First-principles data

| formula | space group | system | method | remark | ionization potential [eV] |
|---|---|---|---|---|---|
| Nb2Sn3S6Se4 | No. 8 | sheet, 2 monolayers | MS2 | doubtful | 5.59 |